Computed values

Task: estimate the DFT-PBEsol result for a neutral platinum vacancy (5-fold site) in YPt2Si2 [P4/nmm, tetragonal] (30-atom cell, from the pure elements).
Answer: defect formation energy 3.1 eV

Task: estimate the DFT-PBE result for a thin (110)-oriented layer of PdNi3 (about 8 Å thick ({111} on the underlying cubic axes), with Pt for the outermost Pd).
Answer: density of electronic states g(E) within roughly 0.2 eV on either side of the Fermi level 1.704 states/eV per atom, spin polarization near the Fermi level -78.93 % and largest local spin magnetic moment μ_spin 0.769 Bohr magnetons

Q: What does DFT-r2SCAN give for the (010) facet of Ta2CSe [Imm2, orthorhombic] (4.8 Å film)?
A: The work function Φ is 4.6 eV.

Q: What does rSCAN give for Zr2HfGeO8 [I-4, tetragonal] (remark: doubtful: it includes the strain energy of another functional's geometry)?
A: The mixing energy relative to ZrGeO4 and ZrHfO4 in the I41/a structure is -12.32 meV per atom.

Task: estimate the DFT-r2SCAN result for a neutral C-on-Si antisite (site 2 of 2) in TiSiC2 [P3m1] (32-atom cell).
Answer: mean radial displacement of the defect's first coordination shell (positive outward) -0.180 Å and largest displacement of a host atom 0.276 Å

Q: What does WC give for a lead dopant on an antimony site in geversite (platinum diantimonide) (12.5% Pb)?
A: The density of electronic states g(E) within roughly 0.4 eV on either side of the Fermi level is 0.371 states/eV per atom.

Task: estimate the DFT-PBEsol result for a thin (0001)-oriented layer of Mn3Ir (about 8 Å thick).
Answer: density of electronic states g(E) within roughly 0.2 eV on either side of the Fermi level 1.196 states/eV per atom

Q: What does SCAN give for SnGe5Si10 [P1] (remark: doubtful: it includes the strain energy of another functional's geometry)?
A: The mixing energy relative to Sn3Si5 and Ge3Si5 in the Cm structure is 12.98 meV per atom.

Q: What does DFT-r2SCAN give for Cu substituting for Ni in D019 ZrNi3 [P63/mmc] (1 in 18)?
A: The density of electronic states g(E) within roughly 0.4 eV on either side of the Fermi level is 0.349 states/eV per atom.

Q: What does DFT-PBEsol give for lithium gallate [P4_12_12, tetragonal]?
A: The formation energy is -2.1 eV per atom.

Task: estimate the DFT-PBE result for ordered Sn0.25Si0.25Ge0.5O2 [P-1, triclinic].
Answer: ρ_calc 5.834 g/cm3, nearest-neighbor distance averaged over all atoms 1.861 Å, unit-cell parameter a 4.525 Å, cell parameter along the b axis 5.361 Å, c-axis lattice parameter 5.363 Å and average distance d_avg from Sn to the 6 nearest atoms 2.051 Å

Q: What does DFT-PBE give for a neutral tin antisite on the silicon site (site 1 of 7) in SnGe4Si7 [P1, triclinic] (24-atom cell, from the pure elements)?
A: The defect formation energy is 0.5 eV.

Q: What does DFT-PBEsol give for ScGaSi2O7 [C2, monoclinic]?
A: The mean atomic volume is 11 Å³/atom.

Task: estimate the DFT-PBE result for a neutral nitrogen vacancy (next to 3 Nb and 3 V) in Nb2VN3 [P-6m2, hexagonal] (24-atom cell).
Answer: mean radial displacement of the defect's first coordination shell (positive outward) 0.029 Å and largest displacement of a host atom 0.075 Å

Q: What does HSE06@PBE give for the (110) surface of SrMgSe2 [P4/mmm] (11.8 Å film)?
A: The valence band maximum below the vacuum level is 5.1 eV.

Q: What does PBE+D3(BJ) give for a neutral molybdenum antisite on the vanadium site in MoVS4 [P-6m2, hexagonal] (24-atom cell)?
A: The mean radial displacement of the defect's first coordination shell (positive outward) is 0.038 Å and the largest displacement of a host atom is 0.039 Å.

Q: What does DFT (LDA) give for the (001) facet of NiCu [C2/m, monoclinic] (8.4 Å film)?
A: The density of electronic states g(E) within roughly 0.2 eV on either side of the Fermi level is 1.222 states/eV per atom.

Q: What does DFT-PBEsol give for Ag2CuSn [P2_1/m, monoclinic]?
A: The mean atomic volume is 17 Å³/atom.

Q: What does PBE+D3(BJ) give for a neutral silicon vacancy (next to 4 C) in GeSi3C3Sn [P3m1, trigonal] (32-atom cell, from the pure elements) (remark: doubtful: it includes the strain energy of another functional's geometry)?
A: The defect formation energy is 4.1 eV.

Task: estimate the DFT-PBEsol result for the (001) facet of Pt3Pd2 [C2/m, monoclinic] (13.1 Å film) (remark: doubtful).
Answer: density of electronic states g(E) within roughly 0.2 eV on either side of the Fermi level 1.735 states/eV per atom

Task: estimate the DFT-r2SCAN result for a nanosheet of TeCrO6 [Pm, monoclinic] (2 layers) (remark: doubtful).
Answer: CBM depth below vacuum 6.9 eV

Q: What does PET-OMAD-S (machine-learned potential) give for the neutral lithium interstitial in SnGe4Si [C2, monoclinic] (24-atom cell, from the pure elements)?
A: The defect formation energy is -0.2 eV.

Q: What does WC give for LaPd2As2 [I4/mmm] (remark: doubtful: it includes the strain energy of another functional's geometry)?
A: The formation energy is -0.9 eV per atom.

Task: estimate the HSE06@PBE result for the (110) facet of zinc blende tin carbide [F-43m, cubic] (7.1 Å film, hydrogen-capped).
Answer: CBM depth below vacuum 2.1 eV